Calculated properties

Q: What does r²SCAN+rVV10 give for tetragonal AgIn2PSe2 in I-4m2, no. 119?
A: The CV at 50 K is 60.6 J/(mol K), the CV at 100 K is 101.4 J/(mol K), the CV at 200 K is 132.0 J/(mol K), the CV at 298 K is 141.0 J/(mol K), the CV at 600 K is 147.6 J/(mol K) and the CV at 1000 K is 148.8 J/(mol K).